Computed values

Compound; Space group; observed; Method; Remark; Formation energy [eV per atom]
trigonal ordered AlAs₀.₇₅Sb₀.₂₅; #156; -; PBEsol+D3(BJ); -; -0.24
CaI2; P-62m; CaI2 (P-3m1): formation enthalpy = -127.8 kcal/mol; GGA-PBEsol; -; -1.71
orthorhombic InGaO₃; #54; -; r²SCAN+D3(BJ)-ATM; -; -1.89
triclinic ordered ScTe₁.₇₅Se₀.₂₅; #1; -; GGA-PBEsol; -; -1.02
rhombohedral Al₆TeO₁₂; #148; -; SevenNet-l3i5 (machine-learned potential); -; -2.48
cubic Rb₂NaZnF₆; #225; -; r²SCAN+SOC; -; -2.64
triclinic Mg₂Cd₂SeS₃; #1; -; GGA-PBEsol; -; -0.94
tetragonal W₈AlB₃; #89; -; LAK; doubtful: it includes the strain energy of another functional's geometry; -0.07
AlYSn2; I4/mmm; -; MS-PBEl; doubtful: it includes the strain energy of another functional's geometry; -0.45
tetragonal NaCuC₂; #123; -; HSE; -; 0.29
hexagonal NaAlSbH; #186; -; HSE; -; -0.35
In2Al3AsSb4; R3m; -; r²SCAN+SOC; -; -0.26
monoclinic SnTaNbS₆; #8; -; revTPSS; doubtful: it includes the strain energy of another functional's geometry; -0.65
hexagonal Zr₄C₂SbTe; #187; -; PET-OMat-S (machine-learned potential); -; -0.89
K3TaS4; P-43m; -; SOGGA; -; -1.13
orthorhombic Hf₃BN₂; #71; -; PET-OMAD-S (machine-learned potential); -; -1.55
orthorhombic MnCoPtNi; #47; -; LDA; doubtful: it includes the strain energy of another functional's geometry; 0.02
tetragonal ordered AlP₀.₈Sb₀.₂; #82; -; r²SCAN; -; -0.62
orthorhombic Na₃Sr₃Zn₃BiAs₂; #44; -; GGA-PBEsol; -; -0.43
orthorhombic WRu₃; #25; -; MACE-MPA-0 (machine-learned potential); -; -0.02
TiIrAgAl6; P4mm; -; SCAN; doubtful: it includes the strain energy of another functional's geometry; -0.26
orthorhombic In₃BP₃As; #38; -; r²SCAN; -; -0.13
hexagonal HfMoCN; #174; -; MACE-MPA-0 (machine-learned potential); -; -0.48
AlLaSn; P63/mmc; -; OFR2; -; -0.67
tetragonal ZrVAs; #139; -; GGA-PBEsol; -; -0.92
monoclinic SrSnN₂O₈; #12; -; r²SCAN+D3(BJ)-ATM; -; -0.94
orthorhombic AgAlS₂ (silver aluminum sulfide); #33; -; optB88-vdW; doubtful: it includes the strain energy of another functional's geometry; -0.94
tetragonal BaAu₂B₂; #139; -; r²SCAN; -; 0.23
rhombohedral BaAg₄Sb₂; #166; -; HSE; -; -0.43
cubic BaY₂O₄ (barium yttrium oxide); #227; -; r²SCAN; -; -3.62
triclinic In₃GaS₄Te₂; #1; -; HSE; -; -0.58
ZnInF6; R-3; -; HSE; -; -2.04